| compound | space group | functional | remark | ΔE$_{mix}$ vs. Pmc21 TiVO$_{4}$ and Pmc21 HfVO$_{4}$ [meV/atom] |
|---|---|---|---|---|
| ordered Hf$_{0.5}$Ti$_{0.5}$VO$_{4}$ | Pm | PW91 | doubtful: it includes the strain energy of another functional's geometry | -1.998 |